[r²SCAN] In5N2P2As (R3m, #160), +2.4% biaxial (0001) strain at constant perpendicular cell length: lowest optical phonon at the zone centre (negative if imaginary) = 36.41 cm⁻¹
[r2SCAN+SOC] FeNiP (P4/nmm): calculated band gap = 0.0 eV
[rigid-ion Morse (force field)] magnesium metasilicate (R3c, #161): elastic constant C44 = 77.36 GPa, Poisson's ratio (Hill average) = 0.305, longitudinal speed of sound in a polycrystal = 9.424 km/s, transverse speed of sound in a polycrystal = 4.992 km/s, elastic Debye temperature = 801.7 K; vs experimental value: MgSiO3 (enstatite, Pbca): Poisson's ratio = 0.22, Debye temperature = 734 K (298 K, from elastic constants); MgSiO3 (perovskite, Pnma): longitudinal speed of sound = 10.94 km/s (298 K), transverse speed of sound = 6.7 km/s (isotropic aggregate value)
[HSE06] MgCd2ZnS4 (R3m, #160): calculated smallest direct gap = 2.540 eV
[HSE12+SOC] B19 WIr (Pmma, #51), -2.25% isotropic strain within the (010) plane: density of states within about 0.2 eV of the Fermi level = 0.391 states/eV per atom, mean Fermi velocity = 6.717 10⁵ m/s, energy relative to the unstrained cell = 37.59 meV/atom, mean in-plane stress, positive in tension = -19.30 GPa
[LDA+U] Cu3VSe3Te (R3m, #160): elastic constant C13 = 28.57 GPa, elastic constant C33 = 64.60 GPa, elastic constant C44 = 25.75 GPa, Poisson's ratio (Hill average) = 0.268, longitudinal speed of sound in a polycrystal = 3.441 km/s, transverse speed of sound in a polycrystal = 1.936 km/s
[GGA-PBEsol] Li9BiSb2 (Immm, #71): bulk modulus = 33 GPa
[HSE12] TiIr2Ga (Fm-3m, #225), cell parameters taken from MnIr2Ga (remark: without LO-TO splitting): highest zone-center phonon = 269 cm⁻¹
[r2SCAN-L] LaPt4Al3 (R-3m), +2.25% biaxial strain in the (11-20) plane, other dimensions held: density of states within about 0.2 eV of the Fermi level = 0.270 states/eV per atom
[LDA] ScAgZnAl (F-43m), +1% biaxial strain in the (001) plane: mean Fermi velocity = 7.843 10⁵ m/s, energy relative to the unstrained cell = 0.663 meV/atom, mean in-plane stress, positive in tension = 0.871 GPa
[MS0] HfGeAs (P4/nmm, #129): density of states within about 0.2 eV of the Fermi level = 0.330 states/eV per atom
[B3LYP] SrAg2Se2 (P-3m1, #164): calculated smallest direct gap = 1.835 eV
[PBEsol+SOC] HfZr2TiN4 (Pmmm, #47): density of states within about 0.2 eV of the Fermi level = 0.353 states/eV per atom
[LDA] AlB2-type yttrium disilicide: lowest optical phonon at the zone centre (negative if imaginary) = 124.8 cm⁻¹
[LDA] Ta3Cr (P4/mmm, #123): lowest optical phonon at the zone centre (negative if imaginary) = 96.35 cm⁻¹
[HSEsol] NaBeSb (P-6m2): calculated smallest direct gap = 1.940 eV
[MACE-MPA-0 (machine-learned potential)] TaRhNiCu (I-4m2, #119): formation energy = -0.4 eV per atom
[r²SCAN] CoPdNi4 (F-43m, #216) (remark: doubtful): magnetic moment = 0.8 μB per atom
[GGA-PBEsol] Pb3S2Se (P-3m1, #164) (remark: doubtful): lattice thermal conductivity along the c axis at 300 K = 1.593 W/(m K)
[GGA-PBEsol] InGa5AlP7 (R3m, #160), cell parameters taken from InGa5AlAs7 (remark: without LO-TO splitting): highest zone-center phonon = 394 cm⁻¹
[LDA] Mg4Sb2O (I4/mmm, #139): calculated band gap = 0.2 eV
[r²SCAN] ScRuCo2C (P4/mmm, #123), +1% isotropic strain within the (001) plane: volume = 12 Å³ per atom
[HSE06] RbAg2RhF6 (R-3, #148): calculated band gap = 3.8 eV
[PBEsol+U+D4] CdInNO (Pmc2_1, #26): lowest optical phonon at the zone centre (negative if imaginary) = 57.67 cm⁻¹